According to HSE06 on r²SCAN geometries, Ga interstitial in a-Ga₂O₃ (charge state +3, averaged over cells) (remark: not checked against measurements; a learned potential made the glass; a lower path may be missing) has a migration barrier over 10 Å from the lowest-energy site of 3.23 eV. At the DFT (LDA) level, a bilayer of GaSe-type GaInSe2 (Se-Ga-In-Se from the bottom) sliding from AbbA BccB to AbbA CaaC stacking (sites lettered from the bottom, anions in capitals) (remark: not checked against measurements; the LDA lacks long-range dispersion) shows an interlayer binding energy (in AbbA BccB stacking) of 9.88 meV/Å². According to r²SCAN-D4//ωB97X-D3(BJ), the gas-phase dissociation Sb(NEtMe)2(OH) → Sb(NEtMe)2 + OH (remark: not checked against measurements) has a BDE(0 K) of 3.54 eV. According to r²SCAN+rVV10//rev-vdW-DF2, the reaction Ru(acac)3* → Ru(CH3C(O)CHC(CH2)O)(acac)2* + H* on Ru(0001) precovered with 15.7 Si per nm² (1.59 nm² cell, acac: acetylacetonate) (remark: this method puts whole depositions too far uphill; the search may have missed a lower arrangement of the layer) has a reaction energy with each species adsorbed separately of -3.18 eV. At the DFT-r2SCAN level, a Ga atom (bonded to 5 O; to 4 O without the defect; 3.58 Å from the defect) at an O vacancy (charge 0; the missing O was bonded to 1 In, 1 Ga and 1 Zn; nearest metals Ga at 1.5 Å, In at 1.6 Å, Zn at 2.2 Å, Ga at 3.3 Å and Ga at 3.6 Å) in amorphous In-Ga-Zn oxide (In:Ga:Zn = 1:4:1) (remark: such values missed their lab check; a learned potential made the glass) shows a NQCC C_Q for Ga-71 of -22.5 MHz and an EFG tensor asymmetry of 0.49. According to CCSD(T)//ωB97X-D3(BJ), the gas-phase dissociation GeH3(OSiMe3) → GeH2(OSiMe3) + H (remark: not checked against measurements) has a BDE(0 K) of 3.57 eV. According to one-shot HSE06 on r²SCAN+rVV10 orbitals and geometries, an unsupported 6-cation-layer (100) slab cleaved from ferroelectric o-ZrO₂ (Pca21) (polar axis c, bare 1×2 supercell (51 Å²), 2 Sm_Zr and 1 V_O in the middle layers) (remark: not checked against measurements; the doped film is only metastable; includes a rearrangement of a face) has a ΔE_sol for host + bixbyite Sm₂O₃ → Sm-doped host + monoclinic ZrO₂ of 0.702 eV per Sm. At the r²SCAN on HSE06 geometries level, the (Mn_Ga–Li_Ga) defect complex in GaN (charge -2, spin 2, about Cs symmetry, nucleus: Ga with 4 N at 1.92 to 1.96 Å, 3.2 Å from the atom with the most spin, mean of 2 alike) shows a nuclear quadrupole coupling constant (NQCC) of gallium-69 of -5.97 MHz and an atomic spin population (Voronoi partitioning) of 0.012 electrons. According to DFT-HSE06, In-for-P substitution near the interface of Al₂O₃ with In-terminated InP(001) (4.7 Å into the InP from interface 2, the lower cation-terminated (001) face of InP against Al2O3, at a site bonded to 4 In) (remark: one site in one model; one charge is only metastable; this method missed its lab check) has a (-1/-2) charge transition level above the VBM of InP of 1.40 eV, an energy from the -1/-2 defect transition level up to the InP CBM of -0.08 eV, an E(-1/-2) − E_V, with E_V of amorphous Al₂O₃ of 2.67 eV and a CTL (-1/-2) depth below the a-Al₂O₃ CBM of 2.77 eV. At the PBEsol ΔSCF on r²SCAN+rVV10 geometries level, a C atom (bonded to 3 F and C; one of 2 alike) of intact adsorbed hexafluoroacetylacetone (enol) on bare hexagonal La2O3(0001) (coverage 0.83 per nm²) (remark: not checked against measurements; a little less sure, as it converged slowly) shows a C 1s core-level shift relative to C bonded to 3 F and C in gas-phase Hhfac, averaged over 2 such atoms of -2.18 eV. According to DFT-HSE06, the (Mg_In–Ge_In) defect complex in bixbyite In₂O₃ (charge +1, spin 1/2, on the In site with 6 O at a mean 2.18 Å and the In site with 6 O at a mean 2.19 Å, about C1 symmetry, nucleus: In with 6 O at 2.16 to 2.32 Å, 2.32 Å from the atom with the most spin) (remark: a lower, rearranged state exists) has a C_Q(¹¹⁵In) of 177 MHz, an asymmetry parameter of the electric-field-gradient (EFG) tensor of 0.49, an atomic spin population (Voronoi partitioning) of -0.005 electrons, a site-projected net spin of s character (PAW sphere) of -0.002 electrons, an integrated p spin density inside the atomic PAW sphere of -0.004 electrons and a d-orbital spin population in the atom's PAW sphere of -0.001 electrons. According to HSE06 on r²SCAN+rVV10 geometries, zinc blende GaN with Be on 4.17% of the cation sites and Ti on 4.17% of the cation sites (stress-free, one quasi-random Ga44Be2Ti2N48 cell) (remark: not checked against measurements) has an energy referenced to the wurtzite polymorph of 26.9 meV per formula unit. At the PBEsol on HSE06 geometries level, interstitial H (charge +1; 1.0 Å into the amorphous InGaZnO4 from the interface; nearest its centre are H at 0.0 Å, O at 1.0 Å and O at 2.0 Å) in a stack of amorphous HfO2 on amorphous InGaZnO4 (remark: atoms' shifts narrowly missed their lab check; one small model of the interface) shows an initial-state shift in the 1s binding energy of one oxygen atom caused by the defect centered 3.3 Å away of 0.13 eV, an initial-state shift in the 1s binding energy of one oxygen atom caused by the defect centered 3.5 Å away of 0.27 eV and an initial-state shift in the 2p binding energy of one zinc atom caused by the defect centered 3.5 Å away of 0.03 eV. At the DFT-r2SCAN level, an H atom (neighbours Ga at 1.57 Å (which has 3 O), Zn at 1.93 Å (4 O); nearest O at 2.50 and 2.62 Å; H at 2.03 Å) at an O vacancy holding two H (charge 0; as two H on metals; the missing O was bonded to 2 Ga and 2 Zn; nearest metals Zn at 1.9 Å, Ga at 2.0 Å, Ga at 2.1 Å, Zn at 2.4 Å and Zn at 3.4 Å) in amorphous indium gallium zinc oxide with an atomic ratio of In:Ga:Zn = 1:3:2 (remark: such values missed their lab check, which had only other elements; a learned potential made the glass) shows a ²H C_Q of 0.087 MHz and an EFG tensor asymmetry of 0.09. According to harmonic transition-state theory on rev-vdW-DF2, the reaction RhCp(CO)2* + O* → Rh(cyclo[CCHCHCHCH])(CO)2* + OH* on Rh(211) precovered with 7.9 O per nm² (supercell area of 1.78 nm²) (remark: this method missed its lab check on clean surfaces' barriers; the layer rearranges into a higher form than its reference, and a lower one may exist; an adsorbate's ring lies on the surface, and has nearly left its metal; the barrier may be too high, as the path starts above the reactants' lowest state; may be too fast, as any rise to the separated fragments isn't counted) has a log10 of the forward rate constant in s⁻¹ at 200 °C, per site at unit coverages of -2.0, a log10 of the forward rate constant in s⁻¹ at 300 °C, per site at unit coverages of 0.7 and a log10 of the forward rate constant in s⁻¹ at 400 °C, per site at unit coverages of 2.6. According to r²SCAN+rVV10 on rescaled rev-vdW-DF2 geometries, a layer of atomic F on the Si-terminated tetragonal WSi2(112) surface (4.8 at./nm² of F) (remark: the same calculation in rev-vdW-DF2 missed its lab check on pure metals) has an average F adsorption energy referenced to gaseous HF less half a H₂ molecule, negative if exothermic of -1.85 eV. According to TASK, interstitially incorporated H close to where an amorphous SiO₂ film meets a single layer of MoS₂ (0.4 Å into monolayer MoS₂ from interface 1, bonded to 1 O in charge state +1 and to 1 S in charge state -1) (remark: one site in one model; its depth differs with its charge; the same calculation in HSE06 missed its lab check) has a (+1/0) charge transition level above the VBM of monolayer MoS₂ of 1.36 eV. At the r²SCAN+rVV10//rev-vdW-DF2 level, the elementary step SiHCl₃(ads) → SiHCl₂(ads) + Cl(ads) on CH₂CHCH₂-precovered (2.9 nm⁻²) δ-Ni₂Si(100) with Ni termination, indexed in the b < a < c setting (supercell area of 1.05 nm²) (remark: the same calculation in rev-vdW-DF2 missed its lab check on clean surfaces' barriers; the barrier may be too high, as the path starts above the reactants' lowest state; the layer rearranges into a higher form than its reference, and a lower one may exist) shows an activation barrier for the back reaction starting from separately adsorbed products of 1.07 eV, an energy of the activated complex relative to the reactant in the gas phase of -0.38 eV and a ΔE_a,app (covered − clean), with gas-phase reference states of 1.15 eV. According to DFT-r2SCAN, an O vacancy with added F near the interface of SiO₂ on the (001) surface of Si (model 3) (at a depth of 1.8 Å in amorphous SiO₂ from interface 1) (remark: one site in one model; its depth differs with its charge; not checked against measurements) has a F binding energy (positive if bound) relative to interstitial F 5.2 Å into amorphous SiO₂, Fermi level at the CBM of Si of 0.87 eV. According to r²SCAN+rVV10, the ligand transfer F* + SiCl4 → Cl* + SiFCl3, which hands Cl to a top In atom (originally bonded to 6 F; already with 1 Cl in place of as many F) on InF3(01-12) (1.17 nm² cell) has a ΔZPE of activation from the adsorbed state of 0.00 eV, a ZPE(TS) − ZPE(separated reactants) of 0.01 eV and a ΔZPE of adsorption before reaction of 0.02 eV. At the DFT-HSE06 level, Ir_Si in zinc-blende SiGe (an ordered alloy, charge 0, spin 1/2, about C3v symmetry, nucleus: Ir with 4 Ge at 2.38 to 2.39 Å, part of the defect and with the most spin) (remark: transition-metal guests' couplings missed their lab check; the orbital term is left out, and may be large; the isotropic part lacks core polarization; in a test radical the isotropic part was over 25% off the all-electron value) shows an anisotropic ¹⁹³Ir hyperfine constant b (A∥ = a + 2b) of 25.0 MHz. At the LAK on r²SCAN geometries level, an O atom (bonded to 3 Ga; 3.62 Å from the defect) at an O vacancy holding one H (charge -1; as H on metal; the missing O was bonded to 2 In and 2 Ga; nearest metals Ga at 1.8 Å, In at 2.4 Å, Ga at 2.5 Å, In at 3.1 Å and In at 3.3 Å) in amorphous In-Ga-Zn oxide (In:Ga:Zn = 2:3:1) (remark: such values missed their lab check; a learned potential made the glass; it may ionize in a larger cell; metals trap two of the electrons, and in HSE06 such forms are almost never as stable as charge +1) shows a ¹⁷O quadrupolar coupling constant C_Q of 5.80 MHz. At the PBEsol on HSE06 geometries level, the (Ta_Zr–Sr_Zr) defect complex in monoclinic ZrO₂ (P2₁/c) (charge -2, spin 1/2, about C1 symmetry, nucleus: Ta with 7 O at 1.95 to 2.27 Å, part of the defect and with the most spin) (remark: transition-metal guests' couplings missed their lab check; the orbital term is left out, and may be large; the isotropic part lacks core polarization) shows a tantalum-181 axial hyperfine constant (A∥ − a)/2 of -51.4 MHz. According to r²SCAN+rVV10//rev-vdW-DF2, the surface reaction SiClI_ads → SiCl_ads + I_ads on C54-type TiSi₂(131) terminated by both Si and Ti atoms (axis convention a < b < c) (remark: not checked against measurements) has a reaction energy with each species adsorbed separately of -0.05 eV.